Within r2SCAN, tetragonal Ta3Fe2Ru2 (I4/mmm) (remark: the magnetic order is undecided) is found to have a magnetic moment per atom of 0.52 μB/atom.

Within r2SCAN+U, cubic CdSn4S8 (F-43m) is found to have a magnetic moment per atom of 0.00 μB/atom.

Within r2SCAN, BiNbO5 (Cc) is found to have a magnetic moment per atom of 0.00 μB/atom.

Within r2SCAN, trigonal V3OsBe8 (P3m1) is found to have a magnetic moment per atom of 0.00 μB/atom.

Within r2SCAN, cubic Tb4Ga13 (Im-3m) (remark: 4f moments left out) is found to have a magnetic moment per atom of 0.00 μB/atom.

Mo2CuZn2Ge (C2/m) was studied in r2SCAN, where its magnetic moment per atom equals 0.00 μB/atom.

hexagonal Rb3DySc2O6 (P63/mcm) was studied in HSE06 (remark: 4f moments left out), where its magnetic moment per atom equals 0.00 μB/atom.

rhombohedral Sr8Au2Se7 (R-3m) was studied in r2SCAN+rVV10, where its magnetic moment per atom equals 0.00 μB/atom.

Within PBEsol, monoclinic MgSiO3 (C2/m) is found to have a magnetic moment per atom of 0.00 μB/atom.

Within r2SCAN+rVV10, orthorhombic VSbO5 (P212121) is found to have a magnetic moment per atom of 0.00 μB/atom.

orthorhombic Cs3Nb9Sb7 (Amm2) was studied in r2SCAN+rVV10, where its magnetic moment per atom equals 0.00 μB/atom.

Within r2SCAN+rVV10, Mg3Si4O10(O2) (Cc) is found to have a magnetic moment per atom of 0.00 μB/atom.

TiVO4 (P2/m) was studied in r2SCAN+U (remark: the magnetic order is undecided), where its magnetic moment per atom equals 0.17 μB/atom.

cubic SmPd2Pb (Fm-3m) was studied in r2SCAN (remark: 4f moments left out), where its magnetic moment per atom equals 0.00 μB/atom.

Within HSE06, orthorhombic Be3SeS2 (Pmc21) is found to have a magnetic moment per atom of 0.00 μB/atom.

Within r2SCAN, cubic Cs5K24 (I-43m) is found to have a magnetic moment per atom of 0.00 μB/atom.

Within r2SCAN+rVV10, hexagonal LiV2Te3 (P6322) is found to have a magnetic moment per atom of 0.83 μB/atom.

Within r2SCAN, monoclinic Fe2Pd5Pt2 (C2/m) is found to have a magnetic moment per atom of 1.04 μB/atom.

Within optB86b-vdW, BiTeSe4 (P2/m) is found to have a magnetic moment per atom of 0.00 μB/atom.

Within r2SCAN, δ-MoN (P63mc) is found to have a magnetic moment per atom of 0.00 μB/atom.

tetragonal Cs2AuH2 (I4/mmm) was studied in r2SCAN+rVV10, where its magnetic moment per atom equals 0.00 μB/atom.

orthorhombic AcVO4 (Cmce) was studied in r2SCAN, where its magnetic moment per atom equals 0.00 μB/atom.

Within r2SCAN+rVV10, orthorhombic SiC2H3F3 (Pma2) is found to have a magnetic moment per atom of 0.00 μB/atom.

Within r2SCAN, OsPt3 (R-3m) is found to have a magnetic moment per atom of 0.00 μB/atom.

trigonal KTi2O2N (P-3m1) was studied in r2SCAN, where its magnetic moment per atom equals 0.00 μB/atom.

Within r2SCAN+rVV10, tetragonal ZnGaIO6 (P42nm) is found to have a magnetic moment per atom of 0.00 μB/atom.

tetragonal Er4Lu3Pd4 (I4/mmm) was studied in r2SCAN (remark: 4f moments left out), where its magnetic moment per atom equals 0.00 μB/atom.

cubic TcAs2 (Im-3m) was studied in r2SCAN+rVV10, where its magnetic moment per atom equals 0.00 μB/atom.

Within r2SCAN+D4, tetragonal RaSiN2 (I-42d) is found to have a magnetic moment per atom of 0.00 μB/atom.

15R-ZnS was studied in HSE06+D3, where its magnetic moment per atom equals 0.00 μB/atom.

triclinic La2Bi4O9 (P1) was studied in r2SCAN, where its magnetic moment per atom equals 0.00 μB/atom.

CsPaS3 (Pm-3m) was studied in r2SCAN+rVV10, where its magnetic moment per atom equals 0.00 μB/atom.